Computed values

indium(III) phosphide (InP), $\mathrm{B_{In}}$-$\mathrm{H_{i}}$ pair, charge -1, C3v symmetry, local vibrational mode: the 4th highest of 7 found about its light atoms by r2SCAN meta-GGA (remark: the defect has a further local mode, which wasn't calculated) => Δω$_{harm}$ (H→D at the defect) -10.3 1/cm, ratio of harmonic wavenumbers before and after replacing the H atom in the defect with deuterium 1.026, harmonic vibrational frequency shift on substituting ¹⁰B for the defect's ¹¹B 13.4 1/cm
wurtzite GaN (P63mc), Si on Ga's site next to a vacancy of Ga, charge 0, C1 symmetry, local vibrational mode: the 3rd highest of 7, mainly a stretch of N-Si by r2SCAN meta-GGA (remark: the ground state's spin is unsure; may lie within the host's longitudinal optical band) => ²⁸Si→³⁰Si isotope shift of the harmonic frequency for the defect's Si atom -3.4 1/cm
zinc-blende CdTe (F-43m), vacancy of Te next to interstitial H, charge +1, C2v symmetry, local vibrational mode: the highest of 3, an asymmetric Cd-H-Cd stretch by r2SCAN meta-GGA (remark: rough, as the stretch pulls hard on its neighbours) => Δω$_{harm}$ (H→D at the defect) -321.9 1/cm, ratio of harmonic wavenumbers before and after replacing the H atom in the defect with deuterium 1.412
quartz-type germanium oxide, $\mathrm{Al_{Ge}}$-$\mathrm{P_{Ge}}$ pair, charge 0, C1 symmetry, local vibrational mode: the 11th highest of 12, in a phonon gap by r2SCAN meta-GGA (remark: its lab check passed, but had no case like this; may lie within the host's longitudinal optical band) => ¹⁶O → ¹⁸O isotope shift of the harmonic frequency for an O atom 1.73 Å from the defect Al atom -3.8 1/cm
fluorite calcium fluoride, $\mathrm{O_{F}}$-$\mathrm{F_{i}}$ pair, charge -1, C3v symmetry, local vibrational mode: the highest of 3, shared by the defect's O and F by r2SCAN meta-GGA => Δω$_{harm}$ (¹⁶O → ¹⁸O at the defect O) -16.9 1/cm, isotope shift of the harmonic wavenumber (⁴⁴Ca in place of ⁴⁰Ca at a Ca 2.32 Å from the defect's O) -0.5 cm-1
beta-gallia, $\mathrm{Si_{Ga}}$-$\mathrm{Zn_{Ga}}$ pair, charge +1, at a 4-fold site of Ga, C1 symmetry, local vibrational mode: the 2nd highest of 4, mainly a stretch of O-Si by r2SCAN meta-GGA (remark: its lab check passed, but had no case like this) => ²⁸Si→³⁰Si isotope shift of the harmonic frequency for the defect's Si atom -10.0 1/cm, ¹⁶O → ¹⁸O isotope shift of the harmonic frequency for an O atom 1.65 Å from the defect Si atom -13.7 1/cm
zircon (ZrSiO$_{4}$), $\mathrm{N_{O}}$-$\mathrm{P_{Si}}$ pair, charge -2, Cs symmetry, local vibrational mode: the highest of 3, mainly a stretch of P-N by r2SCAN meta-GGA (remark: its lab check passed, but had no case like this; may lie within the host's longitudinal optical band) => harmonic wavenumber shift Δν for ¹⁵N-for-¹⁴N substitution at the defect's nitrogen atom -20.5 1/cm
diamond cubic Si (Fd-3m), S on Si's site next to interstitial N, charge 0, Cs symmetry, local vibrational mode: the 3rd highest of 3 by r2SCAN meta-GGA (remark: a nearby empty level may soften the modes too much; may depend on the cell's size and k-points) => harmonic wavenumber shift Δν for ¹⁵N-for-¹⁴N substitution at the defect's nitrogen atom -2.4 1/cm, isotopic shift Δν in the harmonic approximation (³⁰Si relative to ²⁸Si at a site 1.77 Å from the N of the defect) -10.7 1/cm
α-Al2O3 (R-3c), Ga on Al's site next to N on O's site, charge -1, C1 symmetry, local vibrational mode: the only one by r2SCAN meta-GGA (remark: its lab check passed, but had no case like this) => harmonic wavenumber shift Δν for ¹⁵N-for-¹⁴N substitution at the defect's nitrogen atom -24.5 1/cm
4H-silicon carbide (P6$_{3}$mc), $\mathrm{B_{Si}}$-$\mathrm{Be_{Si}}$ pair, 4H polytype, charge -1, C1 symmetry, local vibrational mode: the highest of 3, mainly a stretch of C-B by r2SCAN meta-GGA (remark: may lie within the host's longitudinal optical band) => harmonic vibrational frequency shift on substituting ¹⁰B for the defect's ¹¹B 21.8 1/cm
wurtzite ZnO (P63mc), Al on Zn's site next to Li on Zn's site, charge 0, Cs symmetry, local vibrational mode: the 8th highest of 10, in a phonon gap by r2SCAN meta-GGA (remark: its lab check passed, but had no case like this) => harmonic frequency shift on replacing the defect's ⁷Li with ⁶Li 1.2 1/cm, ¹⁶O → ¹⁸O isotope shift of the harmonic frequency for an O atom 1.76 Å from the defect Al atom -7.4 1/cm
HfZrO4 (Pc), Ga on Hf's site next to N on O's site, polar orthorhombic phase, Hf and Zr in alternate (001) planes, charge +3, at a 3-fold site of O, C1 symmetry, local vibrational mode: the highest of 2 found about its light atoms by r2SCAN meta-GGA (remark: its lab check passed, but had no case like this; further local modes may be missing) => harmonic wavenumber shift Δν for ¹⁵N-for-¹⁴N substitution at the defect's nitrogen atom -23.1 1/cm, ¹⁶O → ¹⁸O isotope shift of the harmonic frequency for an O atom 1.31 Å from the defect N atom -24.5 1/cm
monoclinic HfO2 (P21/c), Nb on Hf's site next to interstitial H, charge -1, C1 symmetry, local vibrational mode: the highest of 3, mainly a stretch of Nb-H by r2SCAN meta-GGA => Δω$_{harm}$ (H→D at the defect) -508.1 1/cm, ratio of harmonic wavenumbers before and after replacing the H atom in the defect with deuterium 1.403
cubic boron arsenide (F$\bar{4}$3m), point defect $\mathrm{H_{i}}$, charge +1, Cs symmetry, local vibrational mode: the 2nd highest of 3 by r2SCAN meta-GGA (remark: less sure, as it changed much with one k-point) => vibrational isotope shift Δν in the harmonic approximation with one B lying 1.26 Å from the defect's H changed from ¹¹B to ¹⁰B 13.7 1/cm
zircon-type hafnium orthosilicate, $\mathrm{B_{Si}}$-$\mathrm{Si_{Hf}}$ pair, charge -1, Cs symmetry, local vibrational mode: the 2nd highest of 3, mainly a stretch of O-B, in a phonon gap by r2SCAN meta-GGA (remark: its lab check passed, but had no case like this) => harmonic vibrational frequency shift on substituting ¹⁰B for the defect's ¹¹B 11.1 1/cm
cubic yttrium(III) oxide, $\mathrm{Hf_{Y}}$-$\mathrm{H_{i}}$ pair, charge -1, C1 symmetry, local vibrational mode: the highest of 3 by r2SCAN meta-GGA => Δω$_{harm}$ (H→D at the defect) -333.3 1/cm, ratio of harmonic wavenumbers before and after replacing the H atom in the defect with deuterium 1.397